First-principles data

MS-B86bl run on GeSi3 [R-3], -0.5% biaxial strain in the (0001) plane finished: atomic volume = 18.7 A^3/atom
hybrid DFT (HSE06) run on Ti₂Cr₂CN [Imma, No. 74] finished: atomic volume = 10.3 A^3/atom
r²SCAN+rVV10 run on BaIrNiAs₂ [I4̄m2, No. 119] finished: atomic volume = 20.5 A^3/atom
DFT (LDA) run on Ti₂PdSb₃ [P4̄m2, No. 115] finished: atomic volume = 19.3 A^3/atom